{"formula": "KCdI3", "sg": "Pm-3m", "xc": "WC", "density of states within about 0.2 eV of the Fermi energy [states/eV per atom]": 0.368}
{"formula": "PtCoOSe", "sg": "R3m", "case": "+1.5% [1-100] uniaxial strain", "xc": "DFT (PBE)", "remark": "doubtful", "density of states within about 0.2 eV of the Fermi energy [states/eV per atom]": 0.437}